## orthorhombic Mg6Ag5Au [Cmmm, orthorhombic]
DFT-r2SCAN results
remark: metallic, and in good metals electrons carry most of the heat
bulk over shear modulus: 2.26
longitudinal sound speed: 4.15 km/s
transverse sound speed: 2.19 km/s
mean sound speed: 2.44 km/s
Debye temperature: 278 K
minimum lattice thermal conductivity: 0.69 W/(m K)